Calculated properties

ZrAuZn4 (P6/mmm), +1.6% biaxial strain in the (11-20) plane, other dimensions held
functional: r²SCAN
calculated band gap: 0.0 eV

Cr2Ni (Fmmm)
functional: r²SCAN
electronic DOS in a window of about ±0.2 eV centered on the Fermi energy: 0.800 states/eV per atom
⟨v$_F$⟩: 3.487 10⁵ m/s

Al2S3 (C2/m), -2% biaxial strain in the (001) plane
functional: DD-RSH-CAM
calculated minimum direct band gap: 4.205 eV
experimental value: unstrained Al2S3 (P61): band gap 4.1 eV

SiGe (R3, rhombohedral), 7.5 GPa
functional: HSE06
calculated band gap: 0.0 eV
experimental value: Si0.5Ge0.5 (alloy, amorphous): optical gap 1.45 eV (film, hydrogenated a-Si,Ge:H, about 50 at.% Ge, glow discharge, Tauc plot)